compound & case & theory & remark & NQCC C_Q for ¹⁷O [MHz] \\
\hline
amorphous InGaZnO4 of low density (5.24 g/cm³) & O atom (bonded to 2 Ga and 1 Zn; 3.75 Å from the defect) at interstitial H (charge -1; as H on metal; nearest metals In at 1.7 Å, Ga at 3.1 Å, Ga at 3.5 Å, Zn at 3.7 Å and Ga at 3.7 Å) & HSE06 on r2SCAN geometries & such values missed their lab check; a learned potential made the glass; usually not the lowest form at this charge; the sign means little, as η is near 1 & 5.25 \\